DFT results

At the SevenNet-0 (machine-learned potential) level, Cd2ZnO3 in P-6m2 shows a GH of 24.66 GPa, a VRH Young's modulus of 68.96 GPa, an elastic stiffness constant C11 of 138.1 GPa, an elastic stiffness constant C12 of 110.2 GPa, an elastic stiffness constant C13 of 91.68 GPa and an elastic stiffness constant C33 of 151.3 GPa.